Computed values

cerussite (PbCO3) (Pnma), (0 1 0) facet, slab thickness = 10.5 Å
functional: SCAN
conduction band minimum below the vacuum level: 3.35 eV

Ruddlesden-Popper SnBa2O4 (I4/mmm), (0 0 1) facet, slab thickness = 6.6 Å
functional: GGA-PBE
conduction band minimum below the vacuum level: 0.71 eV